Compound  Space group  Theory  Remark  Enthalpy of formation [eV per atom]
ZnGa2Se4  Aem2, No. 39  optB86b-vdW  doubtful: it includes the strain energy of another functional's geometry  -0.6